{"compound": "MnRhB2", "space_group": "Amm2", "system": "(111) face", "method": "DFT-r2SCAN", "surface energy per unit area [J/m2]": 1.78}
{"compound": "D03 TaW3", "method": "DFT-r2SCAN", "magnetic moment per atom [μB per atom]": 0.00}